Computed values

trigonal ordered AlTe₀.₂₅Se₀.₅S₀.₂₅ (P3m1)
functional: PET-MAD-S 1.6+D3(BJ) (machine-learned potential)
bulk modulus B_0: 32 GPa

MgCd3Mn4O8 (P3m1)
functional: CHGNet 0.3.0 (machine-learned potential)
remark: not the ground state
softest optical mode frequency at q = 0 (negative if unstable): 57.47 cm⁻¹